{"compound": "Bi2Sb4Te9", "space_group": "C2/m", "method": "PBE+D3(BJ)", "average layer-to-layer distance [Å]": 10.01}